Computed values

According to PBEsol, BaYCuTe₂Se [Cmc2₁] has a calculated direct gap E_g,dir of 0.718 eV.

According to r2SCAN, Mo₆Ru₇ [R3̄m] has an E_form of 0.16 eV/atom.

At the PBEsol level, Pt₅Ni [Cmmm] shows a magnetic moment per atom of 0.22 Bohr magnetons per atom.

According to r2SCAN, LaIn3 [Pm-3m] has a softest optical mode frequency at q = 0 (negative if unstable) of 68.14 cm^-1.

At the PBEsol level, HfWV2C4 [C2/m] shows a Debye temperature from elastic wave velocities of 663.8 K.

According to HSE06, Mg₄Sn₃ [Immm] has a density of states within about 0.2 eV of the Fermi energy of 0.320 states/eV per atom.

At the PBEsol level, MnSn6 [Cmcm] (at 4 GPa) shows a density of states within about 0.4 eV of the Fermi energy of 0.606 states/eV per atom, a DOS spin polarization near E_F of -15.23 % and a maximum spin magnetic moment on a single atom of 2.986 μ_B.

According to PBEsol, TiIr₂Ge [Fm3̄m] has a density of states within about 0.2 eV of the Fermi energy of 1.657 states/eV per atom and an average Fermi velocity of 2.032 10⁵ m/s.

According to r2SCAN, Cu₄BeZnGe₂Se₆Te₂ [Pm] has a cell parameter a of 6.945 angstrom, a lattice constant b of 7.877 angstrom, a unit-cell edge length c of 6.964 angstrom, a theoretical density of 5.587 g/cm^3, an average distance from each atom to its closest neighbor of 2.392 angstrom and a lattice angle β of the conventional cell of 110.2 deg.

At the r²SCAN+SOC level, MnCu₃Zn₄ [P4/mmm] (-0.75% equibiaxial strain in (100)) shows a magnetic moment per atom of 0.39 Bohr magnetons per atom.

According to PBEsol, RbCdInI4Br2 [C2] has a mean atomic volume of 41.1 Å^3/atom.

According to r2SCAN, BeMgGe2P4 [I-4] (on the lattice of BeCdGe2P4) has an average distance from each atom to its closest neighbor of 2.290 angstrom and a Mg-site bond length averaged over the 4 nearest neighbours of 2.480 angstrom.